Calculated properties

We ran PBEsol on a single Pd adatom on Ta(110) (unreacted with the surface) (remark: the same calculation in r2SCAN+rVV10 missed its lab check) and found that its E_bind vs. free atom (> 0 if bound) is 5.37 eV.
When a single Ir adatom on bare GaN(10-10) (unreacted with the surface) is calculated with r2SCAN+rVV10 (remark: this method missed its lab check), the E_bind vs. free atom (> 0 if bound) is 3.78 eV.
When a single Ti adatom on monolayer h-BN (unreacted with the surface) is calculated with rev-vdW-DF2 (remark: the same calculation in r2SCAN+rVV10 missed its lab check), the E_bind vs. free atom (> 0 if bound) is 0.93 eV.
When a single Ta adatom on bare wurtzite ZnO(10-10) (including any reaction with the surface) is calculated with rev-vdW-DF2 (remark: the same calculation in r2SCAN+rVV10 missed its lab check; it reacts with the surface, and a lower structure may well be missing), the E_bind vs. free atom (> 0 if bound) is 8.14 eV.
When a single Pt adatom on bare AlN(10-10) (unreacted with the surface) is calculated with r2SCAN+rVV10 (remark: this method missed its lab check), the E_bind vs. free atom (> 0 if bound) is 4.23 eV.
When a W monomer on bare GaAs(110) (including any reaction with the surface) is calculated with PBEsol (remark: the same calculation in r2SCAN+rVV10 missed its lab check; it reacts with the surface, and a lower structure may well be missing), the E_bind vs. free atom (> 0 if bound) is 4.95 eV.
We ran HSE06+D3(BJ)//r2SCAN+rVV10 on Ir_1 on monolayer MoSe2 (unreacted with the surface) (remark: the same calculation in r2SCAN+rVV10 missed its lab check; rests on an intact structure that is metastable against reacting with the surface) and found that its E_bind vs. free atom (> 0 if bound) is 2.85 eV.
We ran rev-vdW-DF2 on a single Ru adatom on Si(100)-(2×1):H (1 H per Si dimer atom) (including any reaction with the surface) (remark: the same calculation in r2SCAN+rVV10 missed its lab check; an atom lies within the surface; it reacts with the surface, and a lower structure may well be missing) and found that its E_bind vs. free atom (> 0 if bound) is 4.75 eV.